Simulation summary

hybrid DFT (HSE06) predicts that oxygen-site nitrogen complexed with oxygen-site nitrogen (N(O)–N(O)) in rutile SnO2 (charge -1, spin 1/2, about Cs symmetry, nucleus: Sn with 1 N at 2.01 Å and 5 O at 2.09 to 2.10 Å, 3.57 Å from the atom with the most spin) (remark: the isotropic part lacks core polarization) has a Fermi contact term of the ¹¹⁹Sn hyperfine interaction of 22.8 MHz and a ¹¹⁹Sn dipolar hyperfine coupling T (A∥ = a_iso + 2T) of 0.64 MHz.